Crystal, Symmetry, Case, Theory, Remark, Result, experiment
cubic indium arsenide, "F-43m, cubic", Mg_{i}, hybrid DFT (HSE06), further charges may be stable, (+/2+) double donor level above the valence band 0.41 eV; (+/2+) double donor level below the conduction band 0.01 eV; (0/+) donor level above the valence band 0.43 eV; (0/+) donor level below the conduction band 0.00 eV, -
CuIrCo2Zr8, "C222, orthorhombic", "(010) slab, outermost layer 2 Zr, subsurface Co2IrCu", DFT (r2SCAN), -, work function 3.4 eV, -
VMgBiO5, "P21/c, monoclinic", "(10-2) slab, outermost layer a half layer of O, subsurface a half layer of O and Mg", DFT (r2SCAN), -, occupied surface-state energy relative to the VBM 0.34 eV; isotropic surface stress f (tensile positive) 0.0 N/m, -
GeV4Se8, "I-4m2, tetragonal", "Va_{Ge}^{0}, Ge-rich", DFT (r2SCAN), -, defect formation energy 0.5 eV, -
SnAuLa, "P63mc, hexagonal", "(10-12) slab, outermost layer Au, subsurface Sn and 2 La and, on the other side, outermost layer Sn, subsurface Au and 2 La", DFT (r2SCAN), -, average surface energy of the two slab faces 0.89 J m-2; average tensile surface stress (τ_11 + τ_22)/2 0.8 N/m, -
Al2InAs3, "Cc, monoclinic", Sn_{In}, r2SCAN+rVV10 with HSE06 band edges, -, "zero-phonon transition energy for hole capture by the q = 0 defect 1.72 eV; reorganization energy for hole capture by the q = 0 defect 0.20 eV; average vibrational quantum for hole capture by a center of charge 0 26 meV; HR factor S, lower limit (h⁺ capture, charge state 0) 7.4; ΔE_b (classical, nonradiative hole capture, q = 0) 2.97 eV; PL peak position for radiative hole capture by the 0 charge state 1.53 eV", -
L10 CuNi, "P4/mmm, tetragonal", single silicon impurity atom, DFT (r2SCAN), it replaces Cu, E_sol at the solubility limit -0.07 eV; volume change ΔV -0.9 Å³ per solute atom, -
barium molybdate (BaMoO4), "P21/m, monoclinic", Co_{Mo}, r2SCAN with HSE06 band edges, -, (3-/2-) triple acceptor level above the valence band 4.52 eV; (3-/2-) triple acceptor level below the conduction band 1.08 eV, -
Au3Zr, "Pmmn, orthorhombic", "(001) slab, outermost layer 2 Au, subsurface ZrAu", DFT (r2SCAN), -, work function 4.6 eV, -
Ag2BeGeS4, I-4, F on S's site, r2SCAN with HSE06 band edges, -, ZPL energy for electron capture by the 0 charge state 1.47 eV; reorganization energy for electron capture by the q = 0 defect 0.79 eV; mean phonon energy ħω for electron capture at q = 0 32 meV; configuration-coordinate crossing-point barrier for electron capture by the 0 charge state 0.15 eV; emission peak energy for radiative electron capture in charge state 0 0.68 eV; FWHM at room temperature of the luminescence from electron capture by a centre of charge 0 0.50 eV, -
KAuS5, Ibam, "Au vacancy, in the growth that favours it most", r2SCAN with HSE06 band edges, "From another starting structure this defect rearranged the whole cell, so a lower form exists, its energies are upper limits, and its levels may be wrong", charge-state +1 formation energy (E_F at the VB maximum) 0.28 eV; charge-state 0 formation energy (E_F at the VB maximum) 1.04 eV; charge-state -1 formation energy (E_F at the VB maximum) 2.18 eV, -
SnHf3O8, "P2, monoclinic", "Vac_{Hf}, site 1a at 0 0 0, in the growth that favours it most", r2SCAN with HSE06 band edges, -, charge-state -3 formation energy (E_F at the VB maximum) 13.76 eV; charge-state -4 formation energy (E_F at the VB maximum) 16.07 eV, -
La2SrO4, "Fd-3m, cubic", "La_{Sr}, in the growth that favours it most", r2SCAN with HSE06 band edges, further charges may be stable, defect formation energy at mid-gap -1.56 eV, -
nickel oxide (NiO), "Fm-3m, cubic", "(210) slab, outermost layer NiO, subsurface NiO, from the bulk band edges", hybrid DFT (HSE06), -, ionization potential 6.0 eV, NiO (Fm-3m): ionisation energy 5.4 eV
BeCu2SiSe4, "I-42m, tetragonal", Si_{Be}, r2SCAN with HSE06 band edges, further charges may be stable, number of unpaired spins in charge state +2 0.00; number of unpaired spins in charge state +1 1; number of unpaired spins in charge state 0 0.00; number of unpaired spins in charge state -1 1, -
Sn2Ni2La, "I4/mmm, tetragonal", "(101) slab, outermost layer a half layer of La, subsurface Ni", DFT (r2SCAN), -, surface energy σ 1.1 J m-2, -
Sc0.5Zr0.5Si, "Cmcm, orthorhombic", randomly substituted solid solution, DFT (r2SCAN), -, E_mix 8.0 meV/atom; mixing enthalpy interaction parameter 0.064 eV per shared site; density ρ 4.48 g/cc; departure of the cell volume from Vegard's law (positive if larger) -0.2 %, -
LiInMo3O8, P3m1, Li vacancy, r2SCAN with HSE06 band edges, further charges may be stable, number of unpaired spins in charge state 0 1; number of unpaired spins in charge state -1 0.00, -
hexagonal GaMn3, -, single sulfur impurity atom, DFT (r2SCAN), it replaces Mn; with a chemical potential of -0.08 eV for the replaced atom, impurity solution energy relative to its pure element -0.23 eV, -
RuUSb2, "P4/nmm, tetragonal", "(101) slab, outermost layer Sb, subsurface RuSb", DFT (r2SCAN), -, surface energy σ 1.0 J m-2, -
MgSrSbF, "P4/nmm, tetragonal", "(101) slab, outermost layer Sr, subsurface MgF", DFT (r2SCAN), -, surface energy σ 0.6 J m-2, -
Al4Ga2O9, "P-3c1, trigonal", "(10-10) slab, outermost layer O, subsurface Al2O2", DFT (r2SCAN), -, occupied surface-state energy relative to the VBM 0.51 eV; empty surface state depth below E_C 0.82 eV; isotropic surface stress f (tensile positive) -0.4 N/m, -
gallium(III) sulfide (Ga2S3), "Imm2, orthorhombic", "N_{S}, site 4d at 0 0.33 0.24", hybrid DFT (HSE06), further charges may be stable, (-/0) acceptor level above the valence band 0.43 eV; (-/0) acceptor level below the conduction band 2.15 eV, -
quartz (silica), "P3221, trigonal", Vac_{Si}-F_{O} associate, hybrid DFT (HSE06), shallow levels aren't counted, highest stable q 1 e, -
AgKO, "I4/mmm, tetragonal", Ni_{Ag}, r2SCAN with HSE06 band edges, -, (0/+) donor level above the valence band 1.05 eV; (0/+) donor level below the conduction band 1.89 eV, -
CaAuIn, Pnma, "neutral Au vacancy, Au-rich", DFT (r2SCAN), -, unrelaxed defect formation energy 1.85 eV, -
Mg4TeSe3, R3m, "N on Se's site, site 3a at 0 0 0.06, in the growth that favours it most", r2SCAN+rVV10 with HSE06 band edges, -, defect formation energy at mid-gap 1.12 eV, -
Bi2Ni, "C2/m, monoclinic", "(20-1) slab, outermost layer a half layer of Bi, subsurface Bi", DFT (r2SCAN), -, work function 4.0 eV, -
Na2SrMg(PO4)2, C2/c, "(001) surface, ending in half a plane of Sr over O, from the bulk band edges", DFT (r2SCAN), -, E_vac − E_CBM -0.1 eV, -
GaPSe4, "P21/c, monoclinic", -, hybrid DFT (HSE06), -, computed electronic band gap of a single layer 2.50 eV, -
monoclinic zirconia, "P21/c, monoclinic", Ta_{Zr}-Al_{Zr} associate, hybrid DFT (HSE06), -, (0/+) donor level above the valence band 0.69 eV; (0/+) donor level below the conduction band 4.52 eV; (-/0) acceptor level above the valence band 4.80 eV; (-/0) acceptor level below the conduction band 0.41 eV, -
tetragonal chalcocite (copper(I) sulfide), -, Cl_{S}, r2SCAN with HSE06 band edges, -, number of unpaired spins in charge state +1 0.00; number of unpaired spins in charge state 0 1; number of unpaired spins in charge state -1 0.00, -